Computed values

We ran EAM (force field) on Al6TaTi (Cmmm, no. 65) (-2% biaxial strain in the (001) plane) (remark: doubtful: it relaxed to a cell whose proportions differ from the given one's by over 8%) and found that its E_strain is 6.603 meV atom⁻¹ and its average in-plane stress (tensile positive) is -3.251 GPa.

When BiGaFe3 (R-3m, no. 166) (-0.8% biaxial strain in the (0001) plane) is calculated with PBE, the density of states N(E) averaged over approximately E_F ± 0.2 eV is 0.564 states/eV per atom, the spin polarisation of the electronic states near the Fermi level is 7.51 %, the largest local magnetic moment (spin contribution) is 2.174 Bohr magnetons, the E_strain is 1.282 meV atom⁻¹ and the average in-plane stress (tensile positive) is -1.675 GPa.

We ran LDA on an ultrathin sheet of zirconium nitride bromide (+1% biaxial strain in its plane) and found that its electron effective mass is 0.60 m₀.

When PrFe2GaSn (I4mm) is calculated with LDA, the calculated density is 8.200 g cm⁻³, the average nearest-neighbour interatomic distance is 2.538 Å, the length of lattice vector a is 3.994 Å, the lattice parameter c is 11.20 Å and the avg. NN distance at the Sn site (4 neighbors) is 2.516 Å.